Computed values

r2SCAN meta-GGA gives BaAc2O4 (R-3m) a net magnetic moment μ of 0.00 μB/atom.
r2SCAN meta-GGA predicts that titanium aluminum boride (TiAlB<sub>4</sub>) (P6/mmm, #191) has a net magnetic moment μ of 0.00 μB/atom.
r2SCAN+U gives Mn<sub>4</sub>Sb<sub>2</sub>O<sub>9</sub> (Pbcn, #60) a net magnetic moment μ of 0.00 μB/atom.
r2SCAN+rVV10 gives SrTiN2 (P4/nmm) a net magnetic moment μ of 0.00 μB/atom.
r2SCAN+rVV10 predicts that indium zirconium selenide (In<sub>4</sub>ZrSe<sub>6</sub>) (P-3m1, #164) has a net magnetic moment μ of 0.00 μB/atom.
HSEsol gives LiLuY2Al2Hf2O12 (I-42d) a net magnetic moment μ of 0.00 μB/atom.
PBE0 predicts that calcium magnesium oxide (Ca<sub>3</sub>MgO<sub>4</sub>) (Cmmm, #65) has a net magnetic moment μ of 0.00 μB/atom.
r2SCAN meta-GGA predicts that zirconium cobalt silicide (ZrCo<sub>4</sub>Si<sub>2</sub>) (P4<sub>2</sub>/mnm, #136) has a net magnetic moment μ of 0.83 μB/atom.
r2SCAN meta-GGA gives cesium bismuth oxide (Cs<sub>2</sub>Bi<sub>4</sub>O<sub>11</sub>) (C2/m, #12) a net magnetic moment μ of 0.00 μB/atom.
r2SCAN meta-GGA gives ScRh<sub>5</sub> intermetallic (Cmmm, #65) a net magnetic moment μ of 0.00 μB/atom.
r2SCAN+U gives FeSi<sub>5</sub>O<sub>12</sub> (P2, #3) (remark: the magnetic order is undecided) a net magnetic moment μ of 0.22 μB/atom.
r2SCAN meta-GGA gives K6Ta5V5O28 (Cm) a net magnetic moment μ of 0.00 μB/atom.
r2SCAN meta-GGA predicts that vanadium sulfide (V<sub>11</sub>S<sub>20</sub>) (C2/m, #12) (remark: the magnetic order is undecided) has a net magnetic moment μ of 0.48 μB/atom.
r2SCAN meta-GGA predicts that Ta2Nb3V2B4C4 (Immm) has a net magnetic moment μ of 0.00 μB/atom.
r2SCAN meta-GGA gives NaAuIn<sub>3</sub>Pb intermetallic (Cmcm, #63) a net magnetic moment μ of 0.00 μB/atom.
r2SCAN+rVV10 gives La2GeS (R-3m) a net magnetic moment μ of 0.00 μB/atom.